DFT results

formula & space group & theory & result \\
\hline
TiNbP₃O₁₂ & R3c & r2SCAN & first moment of the normalized titanium partial phonon density of states 328 1/cm; first moment of the normalized niobium partial phonon density of states 271 1/cm; first moment of the normalized phosphorus partial phonon density of states 647 1/cm; first moment of the normalized oxygen partial phonon density of states 506 1/cm \\
Ag6GeO4(SeO4) & I41/amd & r2SCAN & average phonon wavenumber 286 1/cm; Debye temp. (from avg. phonon frequency) 549 K; widest phononic band gap 236 1/cm; vibrational energy at 0 K 53.2 meV per atom; specific heat capacity at constant volume c_V (T = 298 K) 0.352 J/(g K) \\